Calculated properties

Rb2TiCl4F2 in C2/m; r2SCAN+rVV10; CBM effective mass: 3.97 m0
orthorhombic InOCl in Pmmn, #59; DFT (r2SCAN); CBM effective mass: 0.37 m0
orthorhombic GaTlF6 in Pmmm, #47; DFT (r2SCAN); CBM effective mass: 0.47 m0
Cd2ZnCl6 in P-31m; r2SCAN+D4; CBM effective mass: 0.27 m0
orthorhombic CdBiO2Cl in Cmcm, #63; r2SCAN+rVV10; CBM effective mass: 0.51 m0
rhombohedral SnInF3 in R-3, #148; DFT (r2SCAN); CBM effective mass: 0.96 m0
orthorhombic GaOCl in Pca21, #29; r2SCAN+rVV10; CBM effective mass: 0.46 m0
matlockite-type BiOCl; r2SCAN+rVV10; CBM effective mass: 0.37 m0